When ZnH8C6O4 [P-1, triclinic] is calculated with DD-RSH-CAM with spin-orbit coupling, the calculated excess of the least direct gap over the band gap by DD-RSH-CAM is 0.00 eV.

When AlAsO4 [P6222] is calculated with DD-RSH-CAM with spin-orbit coupling, the calculated excess of the least direct gap over the band gap by DD-RSH-CAM is 0.01 eV.

We ran DD-RSH-CAM with spin-orbit coupling on ZnC4O4·2H2O [C2/c] and found that its calculated excess of the least direct gap over the band gap by DD-RSH-CAM is 0.03 eV.

When ε-zinc hydroxide is calculated with DD-RSH-CAM with spin-orbit coupling, the calculated excess of the least direct gap over the band gap by DD-RSH-CAM is 0.01 eV.

We ran DD-RSH-CAM with spin-orbit coupling on La2HgO4 [Pnma, orthorhombic] and found that its calculated excess of the least direct gap over the band gap by DD-RSH-CAM is 0.10 eV.

When B3 zinc oxide is calculated with DD-RSH-CAM with spin-orbit coupling, the calculated excess of the least direct gap over the band gap by DD-RSH-CAM is 0.00 eV.

When RbScO2 [P63/mmc] is calculated with DD-RSH-CAM with spin-orbit coupling, the calculated excess of the least direct gap over the band gap by DD-RSH-CAM is 0.52 eV.

We ran DD-RSH-CAM on monoclinic ScOF [P21/c] and found that its calculated excess of the least direct gap over the band gap by DD-RSH-CAM is 0.13 eV.